Simulation summary

[DFT (r2SCAN)] W2Al3Si [C2221], (101) surface: work function = 4.6 eV
[DFT-PBEsol] U2Co3Be [P63/mmc], (21-30) slab, ISPIN = 1: work function = 3.8 eV